Task: estimate the LDA on r²SCAN+rVV10 geometries result for a free-standing (001) film of 6 cation layers cut from polar orthorhombic (Pca21) HfO2 (polar axis c, 1×2 cell, with 2 × (OH⁻ added on the positive face and H⁺ added on the negative face), doped with 1 La for Hf and 1 F for O per 52 Å² cell, dopants in the outermost cation layer at the polarization's positive face) (remark: not checked against measurements).
Answer: solution energy (taking up hexagonal La2O3 and HF and giving off monoclinic HfO2 and H2O) -2.382 eV per La

Task: estimate the LAK on r²SCAN geometries result for a Zn atom (bonded to 4 O at 1.91 to 2.06 Å) in amorphous InZnO_x (In/Zn = 1/3) (defect-free, quenched sample 3) (remark: such values missed their lab check; a learned potential made the glass).
Answer: ⁶⁷Zn quadrupolar coupling constant C_Q 19.0 MHz

Task: estimate the TASK on r²SCAN geometries result for Ge (Fd-3m) with In on 3.12% of the Ge sites (1.4×10²¹ cm⁻³) (periodic array of neutral dopants, at the undoped r2SCAN lattice, no spin-orbit coupling, conduction band edge taken at L) (remark: not checked against measurements).
Answer: energy of the VBM above the Fermi level for the undoped host at the same hole concentration, assuming rigid bands 0.543 eV and electronic density of states at E<sub>F</sub> from the undoped band structure, held rigid with the same number of valence band holes 4.4e+21 per eV per cm³

Q: What does rev-vdW-DF2 give for CHCCCHCHC on the Al/Ir-terminated (110) surface of IrAl?
A: The d(C_ads–Al_surf), shortest is 2.06 Å, the d(C_ads–Ir_surf), shortest is 2.06 Å, the longest C-C bond length in the adsorbate is 1.41 Å and the r<sub>max</sub>(C–H), adsorbate-internal bonds is 1.10 Å.

Q: What does r²SCAN ΔSCF on r²SCAN+rVV10 geometries give for a Cl atom (in Cl3Zr; bonded to Zr; one of 3 alike) of the adsorbed product of the step Si-H* + ZrCl4 → Si-ZrCl3* + HCl on H–Si(100)(2×1) with one Si–H bond per dimer atom (coverage 0.85 per nm²) (remark: its lab check passed, but had no case like this; the product may have lower forms)?
A: The Cl 2p3/2 binding energy (referenced to the vacuum level of the adsorbate-free surface, calibrated to one measured line) is 204.18 eV.

Task: estimate the RPBE result for Mn on Ni's site in Ni in Fm-3m.
Answer: site-projected magnetic moment at the solute, μ<sub>solute</sub> 3.2 Bohr magnetons and change in total magnetic moment due to the defect 2.5 Bohr magnetons

Q: What does B3LYP-D4/C-PCM give for the first transition state of Ga-As bond breaking in the aqueous etching of GaAs by H<sub>3</sub>PO<sub>4</sub> (modeled with the Ga(OH)<sub>2</sub>(H<sub>2</sub>O)-AsH<sub>2</sub> cluster) (4 further explicit waters, etchant at 1 mol/L, a path on which the metal first binds the new group; at this point: Ga-O forms)?
A: The Ga–As distance to the leaving group is 2.413 Å, the imaginary frequency magnitude is 55 cm⁻¹, the forming Ga–O bond distance is 2.852 Å and the angle between the forming bond and the leaving-group bond is 79 deg.

Task: estimate the rev-vdW-DF2 result for the bond-breaking step that turns adsorbed CH<sub>2</sub>NCH<sub>2</sub>CH<sub>2</sub>N into adsorbed CHNCH<sub>2</sub>CH<sub>2</sub>N plus hydrogen adatom on Al/Ni-terminated NiAl(110) (remark: this method missed its lab check).
Answer: activation energy from the adsorbed reactant 0.82 eV

Task: estimate the r2SCAN result for an O atom (bonded to 3 In; 3.71 Å from the defect) at interstitial H (charge -1; as a hydroxyl; nearest metals In at 2.5 Å, In at 2.5 Å, In at 2.7 Å, Zn at 2.8 Å and Zn at 2.8 Å) in a-InGaZnO<sub>4</sub> model prepared by cooling at 3 K/ps (remark: such values missed their lab check; a learned potential made the glass; it may ionize in a larger cell; metals trap two of the electrons, and in HSE06 such forms are almost never as stable as charge +1; includes a lasting rearrangement of the glass).
Answer: oxygen-17 quadrupolar coupling C_Q 3.42 MHz and η<sub>Q</sub> 0.27

Task: estimate the r²SCAN with semicore states result for an O atom (bonded to 1 In and 2 Ga at 1.82 to 2.23 Å) in amorphous mixed oxide of indium, gallium and zinc in the atomic proportions 1:3:2 (defect-free, quenched sample 2) (remark: such values missed their lab check; a learned potential made the glass).
Answer: oxygen-17 quadrupolar coupling C_Q 6.08 MHz

Q: What does ωB97M-V//ωB97X-D3(BJ) give for the gas-phase dissociation HfOCl2⁻ → HfCl2 + O⁻ (remark: not checked against measurements)?
A: The D(0 K) is 7.69 eV.

Task: estimate the r2SCAN result for an H atom (neighbours Ga at 1.66 Å (which has 3 O), In at 2.40 Å (4 O); nearest O at 2.79 and 2.80 Å) at an O vacancy holding one H (charge 0; as H on metal; the missing O was bonded to 2 In, 1 Ga and 1 Zn; nearest metals Ga at 1.9 Å, In at 2.4 Å, Zn at 2.5 Å, In at 2.6 Å and In at 3.6 Å) in amorphous mixed oxide of indium, gallium and zinc in the atomic proportions 3:2:1 (remark: not checked against measurements; a learned potential made the glass; it may ionize in a larger cell; this form is never the stable one in HSE06).
Answer: ¹H Fermi contact hyperfine coupling 131 MHz, principal hyperfine parameter A<sub>ii</sub> of ¹H (smallest in magnitude) 127 MHz, principal ¹H hyperfine coupling constant of intermediate magnitude 128 MHz and ¹H hyperfine coupling tensor principal component (largest in magnitude) 136 MHz

Task: estimate the binary-encounter-Bethe (BEB) theory on Hartree-Fock orbitals with an ωB97M-V threshold result for gaseous HfF3(OH) (name: trifluoro(hydroxo)hafnium) (remark: not checked against measurements; Hartree-Fock's electronic state may differ from DFT's).
Answer: ionization rate constant K<sub>iz</sub> for Maxwellian electrons at T<sub>e</sub> = 2 eV 3e-17 m³/s, ionization rate constant K<sub>iz</sub> for Maxwellian electrons at T<sub>e</sub> = 3 eV 4.2e-16 m³/s, ionization rate constant K<sub>iz</sub> for Maxwellian electrons at T<sub>e</sub> = 5 eV 4.4e-15 m³/s and ionization rate constant K<sub>iz</sub> for Maxwellian electrons at T<sub>e</sub> = 10 eV 3.3e-14 m³/s

Task: estimate the r²SCAN + a Boltzmann size-effect model result for C15 Mo<sub>2</sub>Zr in Fd-3m, no. 227 ((001) top surface, current in that plane and perpendicular to [110], single crystal with fully diffuse surfaces) (remark: not checked against measurements; its bulk resistivity comes from a calculation that missed its lab check).
Answer: ρ(295 K) of a square wire, w = h = 5 nm 33.1 μΩ·cm, ρ(295 K) of a square wire, w = h = 10 nm 23.3 μΩ·cm and ρ(295 K) of a square wire, w = h = 20 nm 18.1 μΩ·cm

Q: What does PBEsol (partly with r²SCAN force constants) + T-matrix and Boltzmann transport give for Y on Ga's site in alpha-Ga2O3 in R-3c (neutral, 1e20 defects/cm³) (remark: the same calculation in r2SCAN missed its lab check)?
A: The average phonon-defect relaxation rate 1/τ at 1.5 THz, mass mismatch only is 0.024 ns⁻¹, the average phonon-defect relaxation rate 1/τ at 2 THz, mass mismatch only is 0.089 ns⁻¹, the average phonon-defect relaxation rate 1/τ at 3 THz, mass mismatch only is 0.89 ns⁻¹, the average phonon-defect relaxation rate 1/τ at 4 THz, mass mismatch only is 6.1 ns⁻¹, the average phonon-defect relaxation rate 1/τ at 6 THz, mass mismatch only is 5.9 ns⁻¹ and the average phonon-defect relaxation rate 1/τ at 8 THz, mass mismatch only is 6.2 ns⁻¹.

Q: What does PBEsol on HSE06 geometries give for a Ti dopant on a Hf site paired with a vacant O site in baddeleyite-type HfO<sub>2</sub> (charge -2, spin 1, on the O site with 4 Hf at a mean 2.20 Å, about C1 symmetry, nucleus: Hf with 7 O at 2.08 to 2.27 Å, 3.39 Å from the atom with the most spin) (remark: hardly checked against measurements for such a metal; the isotropic part lacks core polarization)?
A: The ¹⁷⁷Hf Fermi contact hyperfine interaction is 6.57 MHz and the dipolar ¹⁷⁷Hf hyperfine coupling constant T (A∥ = a<sub>iso</sub> + 2T) is -0.08 MHz.

Task: estimate the transition-state theory on optB88-vdW//r²SCAN+rVV10 result for tetrakis(dimethylamido)hafnium adsorbed on a full inhibitor layer of ethanol (bound by EtOH + OH* → C2H5O* + H2O; 4.7 per nm²), less one molecule per cell, on non-crystalline Ta<sub>2</sub>O<sub>5</sub> with 4.7 surface OH groups per square nanometer (1.27 nm² cell) (remark: not checked against measurements; one patch of a glass that a learned potential made; the slab has a lower form; with estimated vibrations).
Answer: activation energy for molecular desorption from the Arrhenius equation at 250 °C 1.75 eV, base-10 logarithm of the rate constant for desorption of the intact molecule in s⁻¹ at 150 °C 2.9, base-10 logarithm of the rate constant for desorption of the intact molecule in s⁻¹ at 250 °C 6.9 and base-10 logarithm of the rate constant for desorption of the intact molecule in s⁻¹ at 350 °C 9.6

Task: estimate the HSE06 ΔSCF on r²SCAN+rVV10 geometries result for a C atom (in CH3; bonded to 3 H, and to Si of the surface; one of 3 alike) of reacted AlMe3 (split into Al (on N) and 3 × CH3 (on Si)) on pristine (0001) facet of β-phase Si<sub>3</sub>N<sub>4</sub> (coverage 0.67 per nm²) (remark: its lab check passed, but had no case like this; the surface is metastable, as it has a lower form; other products may be lower).
Answer: C 1s binding energy (referenced to the vacuum level of the adsorbate-free surface, calibrated to one measured line) 289.44 eV

Q: What does a collision-limit estimate on PBE0-D3(BJ) give for the gas-phase reaction In(OMe)3 → In(OMe)2 + OMe (remark: not checked against measurements)?
A: The log10 of the upper limit to the high-pressure-limit rate constant (s⁻¹) at 200 °C is -9.0, the log10 of the upper limit to the high-pressure-limit rate constant (s⁻¹) at 300 °C is -4.1 and the log10 of the upper limit to the high-pressure-limit rate constant (s⁻¹) at 400 °C is -0.7.

Task: estimate the transition-state theory on ωB97M(2)//PBE0-D3(BJ) result for the gas-phase reaction SeEt2 + HF → SeEtF + C2H6 (remark: not checked against measurements; the barrier from the reactants' complex may be much higher).
Answer: log10(k′/s⁻¹), with k′ the pseudo-first-order rate constant at 100 Pa co-reactant and 200 °C -30.4, log10(k′/s⁻¹), with k′ the pseudo-first-order rate constant at 100 Pa co-reactant and 300 °C -24.5 and log10(k′/s⁻¹), with k′ the pseudo-first-order rate constant at 100 Pa co-reactant and 400 °C -20.3

Task: estimate the transition-state theory on optB88-vdW//r²SCAN+rVV10 result for the reaction C2H3O2* + H2O → AcOH + OH* at a full inhibitor layer of acetic acid (bound by AcOH + OH* → C2H3O2* + H2O; 5.4 per nm²) on amorphous Al2O3 with 7.2 OH per nm² (1.11 nm² cell, gas at 10 Pa) (remark: r2SCAN+rVV10 missed its lab check on layers' densities and losses; a higher saddle may lie on the way; one patch of a glass that a learned potential made; the slab has a lower form; the top comes before the co-reactant splits; with estimated vibrations).
Answer: Arrhenius activation energy referenced to the adsorbed state at 250 °C 1.37 eV, lg(k/s⁻¹) for the reaction starting from the adsorbed state, 250 °C -0.1, log10 k<sub>r</sub> (reverse reaction, k<sub>r</sub> in s⁻¹) at 250 °C 12.7 and log10 of the reaction probability per impingement at T = 250 °C -9.2

Q: What does RPBE ΔSCF on r²SCAN+rVV10 geometries give for a Cl atom (bonded to Ta, and to Si of the surface; one of 2 alike) of intact adsorbed TaCl5 on uncovered (111) face of CoSi<sub>2</sub> with a terminal silicon–cobalt–silicon trilayer (coverage 0.91 per nm²) (remark: not checked against measurements; at best metastable, as a reacted form is lower)?
A: The Cl 2p3/2 binding energy shift relative to Cl bonded to Ta in gas-phase TaCl<sub>5</sub> (2.32 Å from its heavy neighbor), with the adsorbate-free surface's work function added is -1.44 eV.

Q: What does scalar-relativistic MP2 give for an isolated neutral Ge–Mo atom pair (lowest electronic state found, relative to the separate atoms) (remark: not checked against measurements)?
A: The interaction energy at a separation of 1.6 Å is 8.805 eV, the interaction energy at a separation of 1.8 Å is 2.105 eV, the interaction energy at a separation of 2 Å is -0.610 eV and the interaction energy at a separation of 2.2 Å is -1.040 eV.

Task: estimate the rev-vdW-DF2 result for adsorbed SiH<sub>2</sub> on Ir(211) (remark: some starts fell apart, so it may be short-lived).
Answer: d(Si_ads–Ir_surf), shortest 2.39 Å and r(Si–H) within the adsorbate 1.50 Å